The (001) surface of Zr2IrZn (P21/m) (12.2 Å film) was studied in DFT (r2SCAN), where its mean distance to the nearest neighbour equals 2.676 Å, its distance between the film's outermost nuclei equals 10.92 Å and its shortest distance between two atoms equals 2.530 Å.
The (010) facet of barium copper phosphide (BaCu2P4) (Fddd, orthorhombic) (film thickness 12.6 Å) was studied in DFT (r2SCAN), where its mean distance to the nearest neighbour equals 2.359 Å, its distance between the film's outermost nuclei equals 11.49 Å and its shortest distance between two atoms equals 2.181 Å.